* Au5In2Ga [P1]: r²SCAN Ga 4s orbital occupancy per atom 1.4, band center ε_4s − EF of occupied Ga states -6.11 eV, Ga 4p orbital occupancy per atom 2.1, band center ε_4p − EF of occupied Ga states -4.13 eV